Calculated properties

| Formula | Space group | Case | Theory | Result |
|---|---|---|---|---|
| tetragonal Ba3GeO5 | I4/mcm | temperature: 300 | PET-OMAD, anharmonic (SCPH), on a structure that the potential relaxed and DFT didn't | lowest static frequency in the superlattice at 300 K by SCPH in a learned potential -45 cm⁻¹; static frequency of the softest mode that doubles the cell at 300 K by SCPH in a learned potential -45 cm⁻¹; anharmonicity σ, with zero-point motion, at 300 K by SCPH in a learned potential 0.26; temperature from which it is stable by SCPH in a learned potential 1240 K; anharmonicity σ, without zero-point motion, at 300 K by SCPH in a learned potential 0.26 |
| Mg2SiO4 | Fd-3m | temperature: 300 | PET-OMAD, anharmonic (SCPH), on a structure that the potential relaxed and DFT didn't | lowest static frequency in the superlattice at 300 K by SCPH in a learned potential 177 cm⁻¹; static frequency of the softest mode that doubles the cell at 300 K by SCPH in a learned potential 177 cm⁻¹; anharmonicity σ, with zero-point motion, at 300 K by SCPH in a learned potential 0.20; vibrational free energy at 300 K by SCPH in a learned potential 71.7 meV per atom; temperature from which it is stable by SCPH in a learned potential 0.0 K; anharmonicity σ, without zero-point motion, at 300 K by SCPH in a learned potential 0.17 |